DFT results

- Al2Cu in I4/mcm, #140, indium impurity atoms dissolved, chemical potentials bounded by the elemental phases or spontaneous vacancy formation, competing compounds not considered: r2SCAN (remark: this method missed its lab check) Cu-rich equilibrium activation enthalpy of diffusion via V_Al, with its most stable site as the zero of energy 1.61 eV, equilibrium Ea for Al-vacancy-assisted diffusion from the ground-state site, Al-rich 1.85 eV